KGeI2Br (space group P4/mmm) by SevenNet-0 (machine-learned potential) -> formation energy from the elements -0.99 eV atom⁻¹